{"compound": "CaRh2GaSi", "space_group": "P4/nmm", "system": "(100) surface, 6.2 Å film", "method": "SOGGA", "work function φ [eV]": 4.14}
{"compound": "GaIn2Mg5", "space_group": "I4/mmm, tetragonal", "system": "(1 0 0) surface, t_film = 11.1 Å", "method": "HSE06", "work function φ [eV]": 3.83}
{"compound": "Mo2NbSe4Te2", "system": "tungsten incorporated on the molybdenum sublattice (W_Mo) (next to 6 Se) in a sheet, on 1 of 6 sublattice sites", "method": "PBEsol", "remark": "doubtful: the cells may differ in a second way, such as a distortion that only some of them made, so their differences needn't come from the stated change", "work function φ [eV]": 5.08}
{"compound": "Al5Rh4Nb", "space_group": "P4/mmm, tetragonal", "system": "(1 1 0) surface, t_film = 8.3 Å", "method": "HSE06", "work function φ [eV]": 4.59}